| Compound | Space group | System | Functional | Result |
|---|---|---|---|---|
| LaYO3 | P3m1 | - | HSE06 | calculated lowest direct band-gap energy E_dir 5.995 eV |
| PtCu₃ | P4/mmm | in the unit cell of CoCu₃ | PBEsol | mean nearest-neighbour (NN) spacing 2.459 Å; average distance from the Pt site to its 12 nearest neighbors 2.563 Å |